PBE+D3(BJ) run on rhombohedral HfZrN2Cl2 (#160), 2D form, 1 layer finished: VBM depth below vacuum = 6.67 eV
r2SCAN run on wurtzite MgO (P63mc), (10-10) surface, 5.7 Å film finished: mean nearest-neighbour distance = 1.891 angstrom, geometric slab thickness excluding atomic radii = 3.655 angstrom, minimum nearest-neighbour distance = 1.879 angstrom
rev-vdW-DF2 run on zinc blende gallium arsenide (#216) (remark: doubtful: it includes the strain energy of another functional's geometry) finished: formation enthalpy = -0.32 eV/atom; vs lab value: formation enthalpy = -71 kJ/mol (298 K)
LAK run on zinc-blende GaSb (F-43m), (110) surface, 6.5 Å film finished: VBM depth below vacuum = 4.63 eV; vs lab value: ionisation energy = 4.76 eV (single crystal, (110) face, photoelectric threshold)
PBE run on orthorhombic copper cobalt oxide (Cu2CoO3) (#59), (100)-oriented surface, 7.6 Å film (remark: not the ground state) finished: N(E) within ~0.2 eV of E_F = 0.737 states/eV per atom, degree of spin polarisation around E_F = -19.18 %, largest atomic spin magnetic moment = 2.185 μB
rVV10 run on Mo2SeTe3 (P3m1), Sb substituting for Te (site 2 of 3), 16.7% Sb finished: unit cell dimension a = 3.529 angstrom, lattice constant c = 13.79 angstrom, mean dopant–neighbour distance over the 3 closest atoms = 2.843 angstrom, volume change per atom = -1.551 %
PBEsol run on tetragonal Mn-Fe-Co compound MnFeCo (#107), (100)-oriented surface, 4.2 Å film finished: magnetic moment per atom = 2.48 Bohr magnetons per atom
r2SCAN run on rhombohedral RbO3Br (#160), (11-20)-oriented surface, 6.1 Å film finished: VBM depth below vacuum = 6.90 eV
AM05 run on monoclinic Co-Cu compound CoCu (#12), (100)-oriented surface, 4.0 Å film finished: magnetic moment per atom = 0.83 Bohr magnetons per atom
PBE run on hexagonal Ti (titanium) (#191), (11-20)-oriented surface, 6.8 Å film (remark: doubtful: it includes the strain energy of another functional's geometry) finished: surface formation energy = 2.28 J m-2; vs lab value: Ti (phase not stated): mean surface energy = 1.7 J/m² (high temperature, printed temperature unit doubtful)
PBE+D3(BJ) run on rhombohedral BiSbSeTe2 (#160) finished: elastic constant C44 = 34.22 GPa, ν_H = 0.243
r²SCAN+D3(BJ) run on monoclinic PbGa2GeTe2 (#12), 2D form, 1 layer (remark: doubtful: the gap is so narrow that the bands may be crossed or inverted) finished: theoretical bandgap = 0.14 eV